Computed values

crystal & space group & case & method & remark & defect concentration giving Δκ$_L$/κ$_L$,0 = −10% at 300 K [cm⁻³] & defect concentration giving Δκ$_L$/κ$_L$,0 = −50% at 300 K [cm⁻³] \\
\hline
rock salt MgO & - & arsenic-for-magnesium substitution, neutral charge state with 1 unpaired electron & r²SCAN + T-matrix and Boltzmann transport & this method missed its lab check; leaves out scattering by the defect's spin or reorientation & 1.6e+19 & 2.4e+20 \\
3C-SiC & F$\bar{4}$3m, cubic & yttrium-for-silicon substitution, +1 charge state with 2 unpaired e⁻, excluding scattering by free carriers & HSE06 (partly with r²SCAN force constants) + T-matrix and Boltzmann transport & the same calculation in r2SCAN missed its lab check on dopants that give free carriers; the defect's scattering is probably a little low; leaves out scattering by the defect's spin or reorientation; may not be converged in the phonon mesh; from a small supercell, whose images affect the defect strongly & 1.6e+18 & 3.4e+19 \\